Calculated properties

Within r²SCAN, AlNiP in P-6m2, hexagonal is found to have an average volume per atom of 13.4 Å³ per atom.
BrCs5F4 in C2/m, monoclinic was studied in HSE, where its average of the 6 shortest interatomic distances from the Br site equals 3.593 angstrom.